crystal & space group & system & functional & remark & result \\
\hline
C40 Si2Ti & P6222 & - & PBEsol+DMFT & - & largest long-lived d-shell local moment in the paramagnetic state 0.073 μB; largest instantaneous d-electron local moment 1.637 μB \\
tetragonal MgN2Zr & I41/amd & (1 1 0) slab, d_slab = 14.1 Å & LDA & - & calculated min. direct gap 0.824 eV \\
Hf2TiGe2 & P4/mbm & - & r2SCAN+SOC & doubtful: it includes the strain energy of another functional's geometry & E_f -0.75 eV per atom \\
orthorhombic AlN2Y & Pna21 & (0 1 0) slab, d_slab = 7.0 Å & LDA & - & CBM depth below vacuum 2.26 eV \\
triclinic Ba2BiOPZn2 & P1 & - & B3LYP & - & calculated band-gap energy 1.24 eV \\
Al2C3Ti5 MAX phase & - & N_C defect (site 2 of 2), 16.7% N substitution & r²SCAN & - & a 3.055 Å; cell length c 48.33 Å; average of the 6 shortest interatomic distances from the doping site 2.113 Å; relative change in mean atomic volume -0.942 % \\
trigonal CsF6KSe & P312 & - & DD-r2SCANH & - & calculated width of the largest electronic gap close to EF 8.594 eV; calculated ε(lowest unoccupied) − ε(highest occupied) 8.594 eV \\
La5SnTe4 & I4/m & (110) surface, 14.4 Å film & HSE03 & - & electronic DOS in a window of about ±0.2 eV centered on the Fermi energy 0.488 states/eV per atom \\
orthorhombic In2MnO8Te & Cmmm & - & r²SCAN & - & atomic volume 11.7 A^3/atom \\
trigonal CaMg2O8P2 & P-3 & - & r²SCAN & - & average electron effective mass 0.51 m_0 \\
monoclinic S2Se4Sn2Zr & C2/m & freestanding sheet, 1L nanosheet & HSE06+D3 & - & ionization potential (IP) 6.49 eV \\
rhombohedral Co4Cu2Ni & R3m & - & PBEsol & without LO-TO splitting & highest phonon wavenumber at q = 0 (without LO–TO splitting) 302 1/cm \\